DFT results

| crystal | system | method | remark | result |
|---|---|---|---|---|
| clean h-La$_2$O$_3$(0001) surface | F atom (bonded to 3 La of the surface) of reacted F2 (split into 2 × F (on La)), coverage 0.83 × 10¹⁴ cm⁻² | r²SCAN on r²SCAN+rVV10 geometries | other products may be lower | Q$_{Bader}$ of F (ground state) -0.81 e |
| adsorbate-free β-Si$_3$N$_4$(0001) | F atom (bonded to Si of the surface; F-surface Si 1.57 Å) of the adsorbed product of the step WF5* → WF4* + F* (earlier: WF6 dissociates at its bond to F), coverage 0.67 × 10¹⁴ cm⁻² | r²SCAN on r²SCAN+rVV10 geometries | the surface is metastable, as it has a lower form; the product may have lower forms | Q$_{Bader}$ of F (ground state) -0.84 e; QTAIM charge of F in the presence of the core hole, including the hole's charge -0.02 e; core-hole-induced increase in the adsorbate's Bader electron count (overestimates CT) 0.13 |
| fluorinated wurtzite ZnO(10-10), with 11.9 F per nm² | F atom (in F6W; bonded to W; one of 2 alike) of reacted WF6 (split into F5W (on O and Zn) and F (on Zn)), coverage 0.75 per nm² | r²SCAN on r²SCAN+rVV10 geometries | the surface is metastable, as it has a lower form; other products may be lower | Q$_{Bader}$ of F (ground state) -0.56 e |
| surface-fluorinated ($\bar{1}$11)-oriented monoclinic HfO$_2$ (fluorine areal density 18.3 nm⁻²) | surface F atom (bonded to Hf; 0.5 Å below the adsorbate-free surface's top heavy atom) beside intact adsorbed SiHMe3, coverage 0.76 × 10¹⁴ cm⁻² | r²SCAN on r²SCAN+rVV10 geometries | the surface is metastable, as it has a lower form; a bond of the surface opens | Q$_{Bader}$ of F (ground state) -0.68 e; QTAIM charge of F in the presence of the core hole, including the hole's charge 0.04 e |